[DFT-HSE06] intermetallic Ti2W in P2_1/m, No. 11, (010) surface, 6.7 Å thick layer: theoretical band gap = 0.00 eV
[HSE12s] SrIrCoB2 (strontium iridium cobalt boride) in I-4m2, No. 119: theoretical band gap = 0.00 eV
[HISS] TiNb5Mo6 in Immm, (001) surface, 13.5 Å film: theoretical band gap = 0.00 eV
[DFT-r2SCAN] intermetallic Fe2Pd6Ag in C2/m, No. 12: theoretical band gap = 0.00 eV
[DFT-PBEsol] intermetallic Pt2AuSn6 in P-31m, No. 162: theoretical band gap = 0.00 eV
[DFT-r2SCAN] BaSn2Te3 in C2/c, (001) surface, 8.7 Å film: theoretical band gap = 1.31 eV
[HISS] intermetallic CrFe2Pd8 in C2/m, No. 12 (remark: not the ground state): theoretical band gap = 0.00 eV
[vdW-DF-cx] Ba2Bi2S5 in C2/m: theoretical band gap = 1.45 eV